DFT results

Task: estimate the r2SCAN+rVV10 result for the reaction SbH* → Sb* + H* (decomposition of an adsorbed fragment; the group's H moves to a surface Si atom that is two bonds from its site) bridging the two atoms of one dimer (Si and Si) on otherwise clean Si0.5Ge0.5(001)-2×1, strained to the lattice of Si (−2.0%) (2.36 nm² cell) (remark: one random arrangement of the alloy).
Answer: TS distance between the H and Si atoms that become bonded 1.70 Å, d(Sb–H) at the TS (bond cleaved) 2.20 Å and lower bound on the TS imaginary frequency 490 cm-1